Computed values

1. short-circuited Ru(0001)/wurtzite AlN(0001)/Ru(0001) capacitor, 8 cation planes thick, hcp Ru strained to fit the film, abrupt single-domain model, with 1 N added for each outermost cation at its top interface, polarized away from the top interface: HSE06 band edges on the r²SCAN+rVV10 line-up (remark: this method missed its lab check) n-type SBH (polarization away from the interface) 3.42 eV, electron SBH at the interface on the head side of the polarization vector 3.31 eV, EF − EV at the interface that the polarisation points away from 2.25 eV, hole barrier Φh at the interface with positive bound polarization charge 2.36 eV
2. perovskite BaTiO3 with 1 Y for Ti and 1 interstitial H in 8 formula units, lowest arrangement found, stress-free, space group P1, pseudocubic axes a ≤ b ≤ c, single domain at 0 K and fixed strain: DFT-PBEsol (remark: the same calculation in r2SCAN+rVV10 missed its lab check; the cell is polar, so this may be a frozen ferroelectric's response) avg. static dielectric constant κ 38.8, zero-frequency relative permittivity along a 54.1, static κ along the b axis 37.0, static permittivity εc 25.2
3. hydrogen interstitial (H_i) in a-In-Hf-Zn-O with In:Hf:Zn = 3:1:2, 145-atom sample no. 2: DD-PBE0 + transition-state theory with r²SCAN prefactors (remark: a learned potential made the glass; the activation energy is too high, to judge by measurements on In-Ga-Zn oxides) Ea from an Arrhenius fit of the defect diffusivity over 100–400 °C, charge state +1 1.18 eV, log10 of the Arrhenius prefactor of the diffusivity in cm²/s for charge +1 between 100 and 400 °C -0.6
4. RuCp2 adsorbed on bare Ru(0001), coverage 0.99 per nm², intact: rev-vdW-DF2 (remark: the same calculation in r2SCAN+rVV10 missed its lab check; partly dissociated, with a bond stretched by over 18%) ΔE_ads (negative means binding) -2.54 eV
5. α-aluminium oxide, Zn_Al–Ge_Al, charge -1, spin 1/2, about C3 symmetry, nucleus: Al with 6 O at 1.83 to 1.99 Å, 2.82 Å from the atom with the most spin, mean of 3 alike: PBEsol on HSE06 geometries (remark: this charge is never the stable one) quadrupole coupling constant CQ(²⁷Al) 2.99 MHz, integrated spin magnetization in the atom's Voronoi volume 0.000 electrons
6. gaseous AlH(NH2), name: amidohydridoaluminium: binary-encounter-Bethe (BEB) theory on G0W0 levels//ωB97X-D3(BJ) (remark: this method missed its lab check) maximum total electron-impact ionization cross section 6.84 Å²
7. rutile TiO2 (P42/mnm), Mg on Ti's site, net spin 1 μB at charge -1 and 0 μB at charge -2: DD-r²SCAN (remark: one charge is never the lowest (negative U); depends on the cell's size; such values missed their lab check) vertical PL energy, conduction band electron captured by the defect at q = -1 1.60 eV
8. ZnTe (zinc telluride), Ge_Zn, neutral, 1e20 defects/cm³: r²SCAN + T-matrix and Boltzmann transport (remark: this method missed its lab check) average rate of phonon scattering by defects at 0.5 THz from bond-stiffness changes alone 2.0 ns⁻¹, average rate of phonon scattering by defects at 1 THz from bond-stiffness changes alone 220 ns⁻¹, average rate of phonon scattering by defects at 1.5 THz from bond-stiffness changes alone 64 ns⁻¹, average rate of phonon scattering by defects at 2 THz from bond-stiffness changes alone 38 ns⁻¹